Calculated properties

## surface-fluorinated α-Al₂O₃(0001), 15.3 F nm⁻², ligand transfer F* + Al(C2H5)3 → C2H5* + AlF(C2H5)2, which hands C2H5 to a top Al atom (originally bonded to 3 O and 3 F), 1.37 nm² cell
r2SCAN+rVV10 results
remark: a surface atom is also pulled from its site; the product has a lower form
zero-point correction to ΔEr, non-interacting reactants to non-interacting products: -0.01 eV